{"formula": "clean Al0.5Ga0.5N(10-10)", "case": "reaction Ga(CH3)3(g) → Ga(CH3)2* + CH3* (dissociative adsorption; Ga(CH3)2 goes to the N atom and CH3 to the Ga atom) at two bonded surface atoms (bare Ga and bare N), 1.27 nm² cell", "xc": "r²SCAN+rVV10", "remark": "one random arrangement of the alloy", "change in the pre-reaction adsorption energy on including ZPE [eV]": 0.08, "zero-point vibrational contribution to the energy of reaction, with the separated reactants as the zero of energy and the product as the final state [eV]": 0.08}
{"formula": "GaF3(01-12) at its fivefold site", "case": "ligand transfer F* + BCl3 → Cl* + BFCl2, which hands Cl to a top Ga atom (originally bonded to 5 F; already with 2 Cl in place of as many F), 2.01 nm² cell", "xc": "r²SCAN+rVV10", "ZPE contribution to the adsorption energy of the unreacted adsorbed state [eV]": 0.04}
{"formula": "a-SiO2 at a surface coverage of 4.1 OH/nm²", "case": "reaction (O)2SiHCl* + H2O → (O)2SiH(OH)* + HCl (co-reactant's ligand exchange; following O-H* + SiHCl3 → O-SiHCl2* + HCl and then O-H* + O-SiHCl2* → (O)2SiHCl* + HCl; the grafted Si is bonded to two O of the surface), 1.45 nm² cell", "xc": "r²SCAN+rVV10", "remark": "one patch of a glass that a learned potential made", "vibrational zero-point contribution to the adsorption energy ΔE_ads in the pre-reaction complex [eV]": 0.09, "change in zero-point energy from isolated reactants to isolated products [eV]": -0.04}
{"formula": "(0001) face of beta-Si3N4 carrying 6.0 NH2 and 6.0 NH groups per square nanometer", "case": "etch step (*N)2(*NH)SiBr + HCl(g) → (*N)2SiBrCl···*NH2 (HCl adding across the Si-N back bond (to *NH)), 1.50 nm² cell", "xc": "r²SCAN+rVV10", "remark": "a lower adsorbed state, with the proton already passed, may exist", "ZPE(adsorbed reactant state) − ZPE(separated reactants) [eV]": 0.04}